First-principles data

NScZr3 (No. 221), helium interstitial
functional: r2SCAN meta-GGA
binding energy of one added He atom: -2.36 eV
volume that one added He atom takes up: 5.5 Å³
change of the cell's net moment with one He atom added: 0.00 μB

N4SnSr4 (No. 2)
functional: HSE06 hybrid DFT
calculated band gap: 1.67 eV

Ca2O5W (No. 14)
functional: r2SCAN meta-GGA
volume: 12.8 Å³/atom

AgAlSiSe4 (I-4)
functional: r2SCAN+rVV10
shear modulus: 20 GPa
Young's modulus: 52 GPa

HfN3Y2 (No. 71), phosphorus interstitial
functional: r2SCAN meta-GGA
remark: with one N atom pushed out of its site
binding energy of one added P atom: -4.17 eV
volume that one added P atom takes up: 26.1 Å³

Rh5Sc6 (No. 71)
functional: r2SCAN meta-GGA
volume: 17.8 Å³/atom

BeGa2S4 (No. 82), (100) surface plane
functional: r2SCAN meta-GGA
surface energy: 0.62 J/m2

AlLu4N3 (No. 194)
functional: r2SCAN+rVV10
volume: 15.7 Å³/atom

TmFeO3 (Pnma)
functional: r2SCAN+U
bulk modulus: 200 GPa

ordered ZnSiAs0.5P1.5 (No. 5), (001) surface plane
functional: r2SCAN meta-GGA
surface energy: 1.01 J/m2

GaMg6Sn2 (No. 71), (015) surface plane
functional: r2SCAN meta-GGA
surface energy: 0.66 J/m2

chalcopyrite copper gallium diselenide (No. 122)
functional: r2SCAN meta-GGA
calculated band gap: 0.57 eV
expt.: band gap = 1.68 eV (bulk)